Calculated properties

PdSiS3 (space group #12) | HSE06 | computed band gap Eg: 2.33 eV
Sc4CNO2 (space group I4/mmm) | optB88-vdW (remark: doubtful: it includes the strain energy of another functional's geometry) | formation energy: -2.51 eV/atom